{"formula": "Ni2CoSc2Si", "sg": "C2/m, monoclinic", "xc": "DFT-r2SCAN", "magnetization M [Bohr magnetons per atom]": 0.0}
{"formula": "Fe17V2O48P11", "sg": "P1, triclinic", "xc": "r2SCAN+U", "shear modulus [GPa]": 42, "modulus of elasticity in tension [GPa]": 110}
{"formula": "Pt6Cu5As", "sg": "Immm", "xc": "DFT-r2SCAN", "calculated band gap [eV]": 0.0}
{"formula": "W2ReFeB3", "sg": "Cmcm", "xc": "DFT-r2SCAN", "ρ [g/cm³]": 14.96, "energy relative to competing phases [meV/atom]": 71, "cohesive energy [eV atom⁻¹]": 6.95, "total density of states (TDOS) at EF [per eV per atom]": 0.43}
{"formula": "Ta3YO9", "sg": "P21/m, monoclinic", "xc": "r2SCANh", "E_f [eV atom⁻¹]": -3.3}
{"formula": "BeZn2Rb2Se4", "sg": "Ibam, orthorhombic", "xc": "DFT-HSE06", "magnetization M [Bohr magnetons per atom]": 0.0}
{"formula": "Cu5La6Sb9", "sg": "I-4, tetragonal", "case": "no spin", "xc": "DFT-r2SCAN", "ρ [g/cm³]": 7.29, "cohesive energy [eV atom⁻¹]": 4.12, "total density of states (TDOS) at EF [per eV per atom]": 0.449}
{"formula": "(010) Al2CoTi2Si surface", "sg": "Cmcm, orthorhombic", "xc": "DFT-r2SCAN", "WF [eV]": 4.0}
{"formula": "Co15Fe8Ti8", "sg": "F-43m, cubic", "xc": "DFT-r2SCAN", "magnetization M [Bohr magnetons per atom]": 1.4}
{"formula": "V12O13", "sg": "P-1, triclinic", "xc": "DFT-HSE06", "largest local moment [Bohr magnetons]": 2.16, "magnetization [T]": 0.00, "energetic preference for ferromagnetism over the lowest-lying alternative ordering [meV per magnetic atom]": -286}
{"formula": "Mo6Na2Se3S3", "sg": "P31m, trigonal", "xc": "r2SCAN+rVV10", "mean atomic volume [Å³ per atom]": 21}
{"formula": "HfTe", "sg": "P4/nmm, tetragonal", "xc": "r2SCAN+rVV10", "ρ [g/cm³]": 10.27, "energy relative to competing phases [meV/atom]": 12, "cohesive energy [eV atom⁻¹]": 5.40, "total density of states (TDOS) at EF [per eV per atom]": 0.56}
{"formula": "(001) stannite-type HgCu2SiTe4 surface", "xc": "RPBE", "*CO adsorption energy ΔE from RPBE [eV]": -0.46}
{"formula": "VGd4O4Se4", "sg": "C2/m, monoclinic", "xc": "DFT-r2SCAN", "ρ [g/cm³]": 6.96, "energy relative to competing phases [meV/atom]": -3, "cohesive energy [eV atom⁻¹]": 6.01}
{"formula": "Cu3Ba2Tl2F12", "sg": "Pn-3, cubic", "xc": "DFT-HSE06", "calculated band gap [eV]": 4.2}
{"formula": "Sm2O3", "sg": "Ia-3", "xc": "DFT-r2SCAN", "ρ [g/cm³]": 7.09, "energy relative to competing phases [meV/atom]": -485, "measured": "density = 7.255 g/cm³ (cubic)"}
{"formula": "GaBiS3", "sg": "Cm, monoclinic", "xc": "r2SCAN+rVV10", "mean atomic volume [Å³ per atom]": 25}
{"formula": "Ti3NiO8", "sg": "Cmmm, orthorhombic", "xc": "r2SCAN+U", "magnetization M [Bohr magnetons per atom]": 0.0}
{"formula": "Ca3Rb2Si4Te4O24", "sg": "R-3, rhombohedral", "xc": "DFT-HSE06", "calculated band gap [eV]": 0.0}
{"formula": "BiSn2Pt2NiZr2Lu", "sg": "C2221, orthorhombic", "xc": "DFT-r2SCAN", "mean atomic volume [Å³ per atom]": 22}
{"formula": "AgK2", "sg": "P-3m1, trigonal", "xc": "r2SCAN+rVV10", "ρ [g/cm³]": 2.00, "cohesive energy [eV atom⁻¹]": 1.47, "total density of states (TDOS) at EF [per eV per atom]": 0.606}
{"formula": "(301) GaBeMg surface", "sg": "Pnma, orthorhombic", "xc": "DFT-r2SCAN", "WF [eV]": 3.7}
{"formula": "RhNi2Y3As3", "sg": "Cmcm, orthorhombic", "xc": "DFT-r2SCAN", "mean atomic volume [Å³ per atom]": 19}
{"formula": "Al7Si4As7", "sg": "P3m1, trigonal", "xc": "DFT-HSE06", "calculated band gap [eV]": 1.2}